First-principles data

r²SCAN + a Boltzmann size-effect model gives tetragonal yttrium ruthenium silicide YRu2Si2 [#139] ((110) single crystal, transport along [1-11], fully diffuse surface scattering (p = 0)) (remark: not checked against measurements; its bulk resistivity comes from a calculation that missed its lab check) a resistivity of a 5 nm wide square wire at 295 K of 34.0 uOhm cm, a resistivity of a 10 nm wide square wire at 295 K of 23.2 uOhm cm and a resistivity of a 20 nm wide square wire at 295 K of 17.9 uOhm cm.

LAK on r²SCAN geometries gives an In atom (bonded to 6 O; 2.58 Å from the defect) at interstitial H (charge +1; as a hydroxyl; nearest metals Zn at 2.3 Å, In at 2.6 Å, Ga at 2.6 Å, Zn at 2.7 Å and In at 3.0 Å) in non-crystalline InGaZnO4 formed by cooling at 270 kelvin per picosecond (remark: such values missed their lab check, which had only other elements; a learned potential made the glass; the sign means little, as η is near 1) a ¹¹⁵In quadrupole coupling C_Q (eQV_zz/h) of -197 MHz.

PBE0-D3(BJ)//ωB97X-D3(BJ) predicts that gaseous SF2Br (name: bromodifluorosulfur) has an adiabatic ionisation energy of 8.12 eV.

r2SCAN meta-GGA gives a Ta vacancy in tetragonal ditantalum silicide [#140] a point-defect relaxation volume from a 96-site supercell calculation of -4.5 Å^3.

rev-vdW-DF2 on r²SCAN+rVV10 geometries gives the reaction Ta-O + H2 → Ta-H + H-O of one molecule with one Ta-O bond in amorphous Ta2O5 network (at a typical Ta–O–Ta linkage of 145°, breaking bond 1.95 Å, target Ta bonded to 6 O, leaving O to 2 Ta) (remark: barely checked against measurements; a learned potential made the glass; other bonds change too; probably about 0.2 eV too low, to judge by coupled cluster on molecules; the search is unsure in glasses with a metal; reducing the cations instead may be far more favourable; the attacked bond doesn't fully break; a higher saddle may lie on the way; the search may have missed a lower form) a TS energy (relative to the isolated molecule and bare glass) of 1.49 eV and an energy barrier relative to the most stable pre-reaction complex at the bond of 0.59 eV.

rev-vdW-DF2 predicts that the elementary step Al(CH3)F2* → Al(CH3)F* + F* at the Al/Ni-terminated (110) surface of NiAl (remark: this method puts whole depositions too far uphill) has a reaction energy at infinite separation of the adsorbed species of 0.71 eV.

r2SCAN meta-GGA gives the B20-CoSi(001)/O (7.8 nm⁻²)/B20-CoSi(001) structure (bottom layer named first, in-plane close-packed directions parallel) (remark: an idealized interface; a lower structure may exist) a net areal charge of the O from Bader (QTAIM) partitioning of -13.0 e/nm².

r²SCAN-D4/SMD//B3LYP-D4 gives the aqueous oxidation of the Si-H bond of Si(SiH3)3-H (a cluster model of silicon) by H2O2 with F⁻ (stepwise oxidation by 1 molar preassociated etchant with 3 added explicit waters) (remark: this method missed its lab check) a Gibbs free energy of association of the separated reactants into the reactant complex at 25 °C of 26.9 kJ mol⁻¹, a Gibbs free energy of the first transition state (Si-F bond formation) relative to the separated reactants at 25 °C of 75.2 kJ mol⁻¹, a free energy ΔG of the reaction intermediate referenced to infinitely separated reactants (adduct, 25 °C) of 55.8 kJ mol⁻¹, a ΔG(25 °C) for separated reactants → TS2 (Si–H and O–O cleavage with H–O formation and H transfer) of 85.1 kJ mol⁻¹ and a ΔG of the product complex vs. separated reactants (25 °C) of -378.6 kJ mol⁻¹.

r²SCAN+SOC gives tetragonal yttrium gold silicide YAu2Si2 [#139] (remark: not checked against measurements) a λ of 0.431, a transport electron-phonon coupling constant λtr along a of 0.465, a transport electron-phonon coupling constant λtr along c of 0.416 and a logarithmic average phonon frequency ω_log of 12.4 meV.

transition-state theory on rev-vdW-DF2//r²SCAN+rVV10 gives (cyclopentadienyl)tris(dimethylamido)hafnium adsorbed on non-crystalline SiO2 with 4.1 surface OH groups per square nanometer (1.45 nm² surface unit cell) (remark: not checked against measurements; one patch of a glass that a learned potential made; the slab has a lower form) an Arrhenius activation energy for molecular desorption (250 °C) of 1.06 eV, a lg(k_des/s⁻¹), molecular desorption, T = 150 °C of 8.0, a lg(k_des/s⁻¹), molecular desorption, T = 250 °C of 10.4 and a lg(k_des/s⁻¹), molecular desorption, T = 350 °C of 12.0.

r2SCAN meta-GGA predicts that an O atom (bonded to 1 In and 2 Ga; 2.63 Å from the defect) at interstitial H (charge -1; as H on metal; nearest metals In at 1.8 Å, In at 1.9 Å, Ga at 2.7 Å, Ga at 3.2 Å and In at 3.4 Å) in amorphous In-Ga-Zn-O (In:Ga:Zn = 2:2:1) (remark: not checked against measurements; a learned potential made the glass; usually not the lowest form at this charge; without the cell's charged background, about 0.2 eV higher per unit of positive charge; with the core hole its sign may differ) has an initial-state O 1s core-level shift (CLS) from the mean O binding energy in the defect-free film of -0.69 eV and an initial-state oxygen 1s core-electron binding energy minus that of the same atom without the defect of -0.15 eV.

transition-state theory on rev-vdW-DF2//r²SCAN+rVV10 predicts that H2 adsorbed on a full inhibitor layer of bis(dimethylamino)dimethylsilane (bound by SiMe2(NMe2)2 → SiC6H17N2* + ½ H2; 1.9 per nm²) on bare Ru(0001) surface (1.57 nm² supercell, gas pressure 10 Pa) (remark: r2SCAN+rVV10 missed its lab check on layers' densities and losses; the reference surface relaxed to a lower form) has a common logarithm of the fraction of sites occupied by the intact molecule at equilibrium at 250 °C, disregarding reactions of -8.8.